crystal & symmetry & case & theory & result & experiment \\
\hline
CaAl2C2 & P-3m1 & - & HSE06 hybrid DFT & enthalpy of formation -0.28 eV atom⁻¹ & - \\
Ca$_{5}$Mn$_{4}$O$_{10}$ & C2, no. 5 & gap: HSE06, wavelength: 589, thickness: 500 & r2SCAN+U with independent particles and HSE06's gap, at long wavelengths & zero-frequency IPA refractive index n(0) 1.97; Δn(ω→0) in the IPA 0.156 & - \\
SbCNCl$_{6}$ & Cm, no. 8 & - & r2SCAN+D4 & magnetic moment per atom 0.00 μB/atom & - \\
Na$_{3}$Fe$_{2}$(PO$_{4}$)$_{3}$ & C2/c, no. 15 & transition: Néel & r2SCAN+U fit to orders & molecular-field Néel point (fit to ordered spin states) 73 K; θ$_{CW}$ (fit to energies of magnetic configurations) -86 K; magnon bandwidth from energy mapping 8 meV; spin-wave speed c from a spin model fitted to the energies of magnetic orderings 4.3 km s⁻¹ & - \\
NaLi$_{2}$Bi & Fm$\bar{3}$m, no. 225 & - & r2SCAN meta-GGA & calculated direct band gap 1.08 eV & - \\
K2BaCu3As3 & P-62m & - & r2SCAN+rVV10 & density 4.82 g/cm^3; energy above the convex hull of competing phases 44 meV atom⁻¹; cohesive energy (E$_{coh}$) 3.37 eV atom⁻¹; DOS at E$_{F}$ 0.30 per eV per atom & - \\
β-BeO & - & - & r2SCAN meta-GGA & density 2.92 g/cm^3; energy above the convex hull of competing phases 15 meV atom⁻¹; cohesive energy (E$_{coh}$) 6.28 eV atom⁻¹ & density 2.69 g/cm³ (beta, tetragonal); BeO (P63mc): cohesive energy 1172 kJ/mol, or 6.073 eV per atom (heats of formation) \\
Lu$_{2}$Mg$_{2}$Co$_{15}$ & P$\bar{3}$m1, no. 164 & - & r2SCAN meta-GGA & atomic volume 13.2 Å³ per atom & - \\
α′-NaV$_{2}$O$_{5}$ & - & - & r2SCAN+rVV10 & density 3.62 g/cm^3; energy above the convex hull of competing phases -17 meV atom⁻¹; cohesive energy (E$_{coh}$) 5.76 eV atom⁻¹ & NaV2O5 (α', Pmn21): density 3.42 g/cm³ (directly measured density) \\
K$_{2}$ZnO$_{2}$ & I4/mmm, no. 139 & - & DFT (PBE) & atomic volume 21.1 Å³ per atom & - \\
KLaMn4As4 & P4/mmm & - & r2SCAN meta-GGA & calculated E$_{gap}$ 0.00 eV & - \\
Cs$_{2}$TiW$_{3}$O$_{12}$ & R$\bar{3}$m, no. 166 & temperature: 1200 & PET-MAD, by classical dynamics at 300 K & linear thermal expansivity at 300 K by molecular dynamics using a universal machine-learned force field 6.8 10⁻⁶/K & - \\
LaMgIrSi$_{2}$ & I4/mmm, no. 139 & - & DFT (PBE) & magnetic moment per atom 0.00 μB/atom & - \\
CuNiS$_{4}$ & P2/m, no. 10 & - & DFT (PBE) & density 4.36 g/cm^3; cohesive energy (E$_{coh}$) 3.60 eV atom⁻¹; DOS at E$_{F}$ 0.53 per eV per atom & - \\
Eu$_{2}$Sn & P6$_{3}$/mmc, no. 194 & - & r2SCAN+rVV10 & density 7.45 g/cm^3; energy above the convex hull of competing phases -55 meV atom⁻¹; cohesive energy (E$_{coh}$) 3.53 eV atom⁻¹; DOS at E$_{F}$ 0.43 per eV per atom & - \\
Fr$_{2}$ZrAs$_{2}$ & Pn$\bar{3}$m, no. 224 & - & r2SCAN+rVV10 & enthalpy of formation -0.81 eV atom⁻¹ & - \\